gas-phase electron-impact dissociative ionization SOI2 + e⁻ → O⁺ + SI2 + 2e⁻
functional: PBE0-D3(BJ)//ωB97X-D3(BJ)
remark: not checked against measurements
thermochemical threshold energy at 0 K: 17.74 eV

YMoC2 (space group Pnma), r2SCAN structure, axes b < a < c
functional: r2SCAN + Boltzmann transport with a constant relaxation time
remark: this method missed its lab check on Hall coefficients for a constant mean free path; the mean Hall coefficient's sign depends on the scattering that is assumed
ordinary weak-field Hall coefficient at 295 K (negative if electron-like) (field along a): 4.20 ×10⁻¹⁰ m³/C
ordinary weak-field Hall coefficient at 295 K (negative if electron-like) (field along b): -2.84 ×10⁻¹⁰ m³/C
ordinary weak-field Hall coefficient at 295 K (negative if electron-like) (field along c): 6.83 ×10⁻¹⁰ m³/C
ordinary weak-field Hall coefficient at 295 K (negative if electron-like) (averaged over directions): 2.73 ×10⁻¹⁰ m³/C

Si(100)(2×1)-Cl, one Cl atop each dimer atom, etch step (*Si)SiCl3 + *Si-Cl → *Si-*Si + SiCl4(g), where the two that stay were already bonded before the step (SiCl4 leaving, with a neighbour's Cl; once the site has reacted with 2 HCl), 1.18 nm² cell
functional: RPBE//r2SCAN+rVV10
remark: r2SCAN+rVV10 missed its lab check on desorption; includes the strain of a crowded layer
reaction energy (to the separated products): -0.89 eV
desorption energy of the gaseous product: -0.44 eV

bare TiN(100) surface, surface Ti atom (bonded to 5 N, and to C of the adsorbate; 0.1 Å above the adsorbate-free surface's top heavy atom) beside intact adsorbed butanal, coverage 0.86 per nm²
functional: PBEsol ΔSCF on r2SCAN+rVV10 geometries
remark: its lab check passed, but had no case like this; its calibration, in a metal, may not carry over
core-level Ti 2p3/2 binding energy (from the Fermi level, calibrated to one measured line): 454.90 eV

bare Ru(0001) surface, trimethylaluminium adsorbed on a full inhibitor layer of butanethiol (bound by BuSH → C4H9S* + ½ H2; 5.7 per nm²), less one molecule per cell,, 1.57 nm² cell
functional: r2SCAN+rVV10
shortest distance from the molecule's H to an inhibitor's H: 2.19 Å
height of the precursor's Al above the undisturbed layer's top heavy atom: 1.2 Å
net Bader charge of the adsorbed molecule: 0.01 e

β-Si3N4 (space group P63/m), Cr on Si's site, net spin 3 μB at charge -1 and 4 μB at charge -2
functional: HISS
remark: such values missed their lab check
vertical emission energy if radiative (electron capture at charge -1): 1.30 eV
vertical photoionization energy (electron release from charge -2): 3.00 eV
vertical emission energy if radiative (hole capture at charge -2): 3.63 eV
vertical photoionization energy (hole release from charge -1): 5.33 eV

gas-phase reaction GeMe3(SH) → GeMe3 + SH
functional: PBE0-D3(BJ)
remark: not checked against measurements
bond dissociation enthalpy at 298 K: 346.0 kJ/mol
reaction entropy at 298 K and 1 bar: 145 J/(mol K)

polar dissociation of an isolated MnH(CO)3 molecule to Mn(CO)3⁺ and H⁻ by electron impact
functional: r2SCAN-D4//ωB97X-D3(BJ)
remark: not checked against measurements; a ground state's spin is unsure
thermochemical threshold energy at 0 K: 9.08 eV

HfO2 layer on the (001) surface of silicon, model's 88 Si atoms bonded to four Si in the Si in a stack
functional: PBEsol on HSE06 geometries
remark: atoms' shifts narrowly missed their lab check; one small model of the interface; the frozen core made Si's shifts 12% too large in test molecules
mean initial-state Si 2p binding-energy shift (relative to the mean line inside the Si): -0.04 eV
lowest initial-state Si 2p binding-energy shift (relative to the mean line inside the Si): -0.61 eV
highest initial-state Si 2p binding-energy shift (relative to the mean line inside the Si): 0.27 eV

Ru2Al3 (space group I4/mmm), Os2Al3-type structure, in tension along [100], other stresses relaxed
functional: DFT (r2SCAN)
shortest Al-Al distance (among the unstrained crystal's neighbours, at the highest stress): 2.72 Å
longest Al-Al distance (among the unstrained crystal's neighbours, at the highest stress): 3.46 Å
shortest Ru-Al distance (among the unstrained crystal's neighbours, at the highest stress): 2.59 Å
longest Ru-Al distance (among the unstrained crystal's neighbours, at the highest stress): 2.72 Å
shortest Ru-Ru distance (among the unstrained crystal's neighbours, at the highest stress): 2.98 Å
longest Ru-Ru distance (among the unstrained crystal's neighbours, at the highest stress): 2.98 Å

gaseous Mo(O2CH)3⁺, triplet, cation of: tris(formato)molybdenum
functional: PBE0-D3(BJ)//ωB97X-D3(BJ)
remark: the singlet is spin-contaminated, so the true gap is probably about twice this
electronic energy of the singlet relative to the triplet: 0.39 eV

gas-phase reaction Y(NiPr2)3 → YH(NiPr2)2 + iPrN=CMe2
functional: PBE0-D3(BJ)
magnitude of the transition state's imaginary frequency: 315 cm-1
C-H distance in the transition state (breaking bond): 2.036 Å
Y-N distance in the transition state (breaking bond): 2.380 Å
Y-H distance in the transition state (forming bond): 2.090 Å